DFT results

- Ca2VO4 in P21/c, (10-4) surface, on: anion: r²SCAN+U H adsorption energy at an anion site 0.00 eV
- α-O5V2 in Pmmn, #59, (001) facet, on: anion, u: V 3: r²SCAN+U with 3 eV on V H adsorption energy at an anion site -1.05 eV
- triclinic Mg2MnO6W in P-1, #2, (011) facet, on: anion: r²SCAN+U H adsorption energy at an anion site -0.23 eV
- beta-O7V2Zn2 in C2/m, #12, (110) facet, on: anion: r²SCAN+U H adsorption energy at an anion site -0.51 eV
- orthorhombic AlFeO5Ti in Cmc21, #36, (110) facet: r²SCAN+U H adsorption energy at an anion site -0.94 eV
- double perovskite Ba2MoNiO6, (111) facet, on: anion, u: Mo 4: r²SCAN+U with 4 eV on Mo H adsorption energy at an anion site -0.81 eV
- rhombohedral MgO6Ti3 in R-3, #148, (2-1-16) facet: r²SCAN+U H adsorption energy at an anion site 0.20 eV
- alpha-MnMoO4 in C2/m, #12, (001) facet, on: anion: r²SCAN+U H adsorption energy at an anion site 0.05 eV